DFT (r2SCAN) gives ordered GaP0.6Sb0.4 (space group R3m) (+1.6% uniaxial deformation along [11-20]) an average volume per atom of 24 A^3/atom.